Calculated properties

compound, system, functional, remark, result
gaseous SiH2Me, name: dihydrido(methyl)silicon, G0W0@ωB97X-D3(BJ)//ωB97X-D3(BJ), not checked against measurements, "ionisation energy of occupied level 7, counted from the highest, degenerate levels grouped 22.9 eV"
interstitial H in amorphous Sn-Zn oxide (Sn:Zn = 1:2), 154-atom sample no. 2, HISS + transition-state theory with r²SCAN prefactors, "a learned potential made the glass; the activation energy is too high, to judge by measurements on In-Ga-Zn oxides", "log10 of the defect diffusivity in cm²/s, charge +1, 100 °C -21.3; log10 of the defect diffusivity in cm²/s, charge +1, 200 °C -16.8; log10 of the defect diffusivity in cm²/s, charge +1, 300 °C -13.8; log10 of the defect diffusivity in cm²/s, charge +1, 400 °C -11.7"
CdTe (F-43m) with P on 1.56% of the Te sites (2.3×10²⁰ cm⁻³), "periodic array of neutral dopants, at the undoped r2SCAN+rVV10 lattice, no spin-orbit coupling", TASK on r²SCAN geometries, not checked against measurements, "change in VBM energy due to doping, with the host atom cores as reference 0.038 eV; valence-band-edge spectral weight after doping 95 %; P character of the VBM 3.2 %; CBM energy of the doped crystal relative to the pristine CBM, after alignment at the host cores 0.013 eV; band-unfolding weight of the CBM state 100 %; phosphorus character of the conduction band edge 0.7 %"
"bare Ge(100), with buckled dimers (p(2×2))", "C atom (in C6H18N3Sn; bonded to 3 H and N; one of 6 alike) of the adsorbed product of the step Sn(NMe2)4 → Sn(NMe2)3* + NMe2*, coverage 0.78 per nm²", HSE06 ΔSCF on r²SCAN+rVV10 geometries, not checked against measurements; the product may have lower forms, C 1s binding energy shift with respect to C bound to 3 H and one N in gas-phase TDMASn -0.16 eV